compound	space group	theory	result
ordered CsHg₂.₅Cd₀.₅	Amm2	r²SCAN+rVV10	density 8.16 g/cm³; energy relative to competing phases 59 meV per atom; cohesive energy (E_coh) 1.01 eV per atom; electronic DOS g(EF) 0.57 per eV per atom
TlSb(AsO4)2	P-3	DFT (r2SCAN)	density 5.32 g/cm³; energy relative to competing phases -1 meV per atom; cohesive energy (E_coh) 4.09 eV per atom